{"formula": "clean Cu(111) surface", "case": "reaction Hf(NEtMe)4 → C12H31HfN4* + H* (by C-H scission; Hf(NEtMe)4 = tetrakis(ethylmethylamido)hafnium) at a full inhibitor layer of butanethiol (bound by BuSH → C4H9S* + ½ H2; 6.1 per nm²), A = 1.48 nm², P = 10 Pa", "xc": "transition-state theory on rev-vdW-DF2//r²SCAN+rVV10", "remark": "not checked against measurements; a surface atom is drawn up, over an unknown barrier; from a constrained structure, not a true saddle; with estimated vibrations", "Arrhenius activation energy of the reaction from the adsorbed state (250 °C) [eV]": 3.24, "log10 of the rate constant of the reaction from the adsorbed state in s⁻¹ (250 °C)": -18.8, "log10 of the reaction probability per collision (250 °C)": -35.3}
{"formula": "clean W(110) surface", "case": "reaction [C4H4S]* + Mo(CO)6 → [C4H4S]Mo(CO)5* + CO at a full inhibitor layer of thiophene (bound by thiophene → C4H4S*; 2.7 per nm²), A = 1.48 nm², P = 10 Pa", "xc": "transition-state theory on optB88-vdW//r²SCAN+rVV10", "remark": "not checked against measurements; from a constrained structure, not a true saddle; the top may be a constrained point on the way into the layer; with estimated vibrations", "Arrhenius activation energy of the reaction from the adsorbed state (250 °C) [eV]": 0.72, "log10 of the rate constant of the reaction from the adsorbed state in s⁻¹ (250 °C)": 3.4, "log10 of the reaction probability per collision (250 °C)": -7.3}
{"formula": "a-SiO2 with an OH site density of 4.1 sites/nm²", "case": "reaction O-H* + Ru(EtCp)2 → O-Ru(EtCp)* + EtCpH (Ru(EtCp)2 = bis(ethylcyclopentadienyl)ruthenium) at a full inhibitor layer of HCOOH (bound by HCOOH + OH* → CHO2* + H2O; 4.1 per nm²), less one molecule per cell,, A = 1.45 nm², P = 10 Pa", "xc": "transition-state theory on HSE06-D3(BJ)//r²SCAN+rVV10", "remark": "not checked against measurements; from a constrained structure, not a true saddle; one patch of a glass that a learned potential made; the slab has a lower form; with estimated vibrations", "Arrhenius activation energy of the reaction from the adsorbed state (250 °C) [eV]": 3.19, "log10 of the rate constant of the reaction from the adsorbed state in s⁻¹ (250 °C)": -19.6, "log10 of the reverse rate constant in s⁻¹ (250 °C)": 7.2, "log10 of the reaction probability per collision (250 °C)": -30.3}
{"formula": "H-terminated 4H-SiC(0001) (one H per surface Si atom)", "case": "reaction Si-H* + Ru(EtCp)2 → Si-Ru(EtCp)* + EtCpH (Ru(EtCp)2 = bis(ethylcyclopentadienyl)ruthenium), A = 0.98 nm², P = 10 Pa", "xc": "transition-state theory on HSE06-D3(BJ)//r²SCAN+rVV10", "remark": "r2SCAN+rVV10 missed its lab check on sticking probabilities; a lower path may exist; crowded by its periodic images; on the hexagonally stacked one of this polytype's two terraces; the saddle covers only part of the step; the saddle may be that of another motion", "Arrhenius activation energy of the reaction from the adsorbed state (250 °C) [eV]": 3.55, "log10 of the rate constant of the reaction from the adsorbed state in s⁻¹ (250 °C)": -21.6}
{"formula": "amorphous Si3N4 with 4.3 NH2 and 4.3 NH per 100 Å² of surface", "case": "reaction N-H* + Ti(NMe2)4 → N-Ti(NMe2)3* + HNMe2 (Ti(NMe2)4 = tetrakis(dimethylamido)titanium) at a full inhibitor layer of acetic acid (bound by AcOH + NH2* → C2H3O2* + NH3; 4.3 per nm²), A = 1.16 nm², P = 10 Pa", "xc": "transition-state theory on optB88-vdW//r²SCAN+rVV10", "remark": "not checked against measurements; its edge-sharing tetrahedra may be unusually reactive; one patch of a glass that a learned potential made; the slab has a lower form; with estimated vibrations", "Arrhenius activation energy of the reaction from the adsorbed state (250 °C) [eV]": 1.51, "log10 of the rate constant of the reaction from the adsorbed state in s⁻¹ (250 °C)": -4.3, "log10 of the reverse rate constant in s⁻¹ (250 °C)": 12.9, "log10 of the reaction probability per collision (250 °C)": -13.5}
{"formula": "a-HfO2 with an OH site density of 6.7 sites/nm²", "case": "reaction O-H* + MoO2Cl2 → O-MoO2Cl* + HCl at a full inhibitor layer of trimethoxy(propyl)silane (bound by Si(nPr)(OMe)3 + H* → SiC5H13O2* + CH4O; 2.5 per nm²), A = 1.19 nm², P = 10 Pa", "xc": "transition-state theory on HSE06-D3(BJ)//r²SCAN+rVV10", "remark": "not checked against measurements; from a constrained structure, not a true saddle; one patch of a glass that a learned potential made; with estimated vibrations", "Arrhenius activation energy of the reaction from the adsorbed state (400 °C) [eV]": 1.03, "log10 of the rate constant of the reaction from the adsorbed state in s⁻¹ (400 °C)": 4.0, "log10 of the reaction probability per collision (400 °C)": -9.9}
{"formula": "clean (100)-oriented TiN surface", "case": "reaction [C2H5O]* + MoOCl4 → Cl* + [C2H5O]MoOCl3 at a full inhibitor layer of ethanol (bound by EtOH → C2H5O* + ½ H2; 6.7 per nm²), A = 1.78 nm², P = 10 Pa", "xc": "transition-state theory on rev-vdW-DF2//r²SCAN+rVV10", "remark": "not checked against measurements; each molecule is taken to wait as the bound ion; from a constrained structure, not a true saddle; the adsorbed precursor is ionized, so this holds only at about one per cell; with estimated vibrations", "Arrhenius activation energy of the reaction from the adsorbed state (400 °C) [eV]": 2.27, "log10 of the rate constant of the reaction from the adsorbed state in s⁻¹ (400 °C)": -6.1}
{"formula": "amorphous Si2N2O with 1.7 NH2, 3.4 OH and 3.4 NH per nm²", "case": "reaction PH3 → PH2* + H* (with the H going to the surface's N or O, opening one of the surface's Si-N bonds), 1.18 nm² cell, gas at 10 Pa", "xc": "transition-state theory on r²SCAN+rVV10", "remark": "this method missed its lab check on sticking probabilities; its edge-sharing tetrahedra may be unusually reactive; one patch of a glass that a learned potential made; the slab has a lower form", "Arrhenius activation energy of the reaction from the adsorbed state (250 °C) [eV]": 1.89, "log10 of the prefactor of the reaction from the adsorbed state in s⁻¹ (250 °C)": 11.2, "log10 of the rate constant of the reaction from the adsorbed state in s⁻¹ (250 °C)": -7.0, "log10 of the reverse rate constant in s⁻¹ (250 °C)": 0.2, "log10 of the forward rate per site in s⁻¹, ignoring the reverse reaction (250 °C)": -14.7}
{"formula": "Cu2O(100) with 5.6 bridging OH/nm² (model of native copper oxide)", "case": "reaction O-H* + MoCl5 → O-MoCl4* + HCl at a full inhibitor layer of acetylacetone (enol) (bound by Hacac + OH* → C5H7O2* + H2O; 2.8 per nm²), less one molecule per cell,, A = 1.43 nm², P = 10 Pa", "xc": "transition-state theory on r²SCAN+rVV10", "remark": "not checked against measurements; an unconfirmed saddle; with estimated vibrations", "Arrhenius activation energy of the reaction from the adsorbed state (400 °C) [eV]": 0.97, "log10 of the prefactor of the reaction from the adsorbed state in s⁻¹ (400 °C)": 13.2, "log10 of the rate constant of the reaction from the adsorbed state in s⁻¹ (400 °C)": 5.9, "log10 of the reaction probability per collision (400 °C)": 0.0}
{"formula": "clean Ru(0001) surface", "case": "reaction Hf(NEtMe)4 → C12H31HfN4* + H* (by C-H scission; Hf(NEtMe)4 = tetrakis(ethylmethylamido)hafnium) at a full inhibitor layer of trimethoxy(propyl)silane (bound by Si(nPr)(OMe)3 → SiC6H15O3* + ½ H2; 1.9 per nm²), A = 1.57 nm², P = 10 Pa", "xc": "transition-state theory on r²SCAN+rVV10", "remark": "not checked against measurements; an unconfirmed saddle; the inhibitors move aside, over an unknown barrier; with estimated vibrations", "Arrhenius activation energy of the reaction from the adsorbed state (250 °C) [eV]": 0.88, "log10 of the prefactor of the reaction from the adsorbed state in s⁻¹ (250 °C)": 9.7, "log10 of the rate constant of the reaction from the adsorbed state in s⁻¹ (250 °C)": 1.3, "log10 of the reverse rate constant in s⁻¹ (250 °C)": 5.1, "log10 of the reaction probability per collision (250 °C)": -11.5}
{"formula": "clean Mo(110) surface", "case": "reaction SiH3(NiPr2) → SiH2(NiPr2)* + H* (SiH3(NiPr2) = (diisopropylamino)silane) at a full inhibitor layer of aniline (bound by aniline → C6H6N* + ½ H2; 2.6 per nm²), less one molecule per cell,, A = 1.54 nm², P = 10 Pa", "xc": "transition-state theory on optB88-vdW//r²SCAN+rVV10", "remark": "not checked against measurements; from a constrained structure, not a true saddle; the true top may be higher; with estimated vibrations", "Arrhenius activation energy of the reaction from the adsorbed state (250 °C) [eV]": 0.23, "log10 of the rate constant of the reaction from the adsorbed state in s⁻¹ (250 °C)": 10.9, "log10 of the reaction probability per collision (250 °C)": 0.0}
{"formula": "a-Al2O3 with an OH site density of 7.2 sites/nm²", "case": "reaction [C5H7O2]* + Mo(C6H6)2 → [C5H7O2]Mo(C6H6)* + C6H6 at a full inhibitor layer of acetylacetone (enol) (bound by Hacac + OH* → C5H7O2* + H2O; 3.6 per nm²), A = 1.11 nm², P = 10 Pa", "xc": "transition-state theory on rev-vdW-DF2//r²SCAN+rVV10", "remark": "not checked against measurements; from a constrained structure, not a true saddle; one patch of a glass that a learned potential made; the slab has a lower form; the top may be a constrained point on the way into the layer; the true top may be higher; with estimated vibrations", "Arrhenius activation energy of the reaction from the adsorbed state (250 °C) [eV]": 1.90, "log10 of the rate constant of the reaction from the adsorbed state in s⁻¹ (250 °C)": -4.9}